Calculated properties

Q: What does GGA-PBEsol give for SrFeB(100) in P4/nmm (d_slab = 9.2 Å)?
A: The mean NN distance is 2.248 Å, the slab thickness between the outermost nuclei is 7.701 Å and the shortest nearest-neighbor distance is 1.909 Å.